DFT results

1. In₂Pt (Fm-3m, #225), biaxially strained by +1.2% in the (111) plane: r2SCAN meta-GGA lowest optical phonon at the zone centre (negative if imaginary) 130.5 cm⁻¹
2. As₂Au₂Ba (P2₁/m, #11): HSE03+SOC density of states within about 0.2 eV of the Fermi level 0.358 states/eV per atom
3. BaP₂Pd₂Sr (P-3m1, #164): DFT (PBEsol) resistivity at 300 K 36.0 μΩ cm
4. KAgO2 (C2/c): MACE-MPA-0 (machine-learned potential) highest zone-centre vibration of the computed cell 527.0 cm⁻¹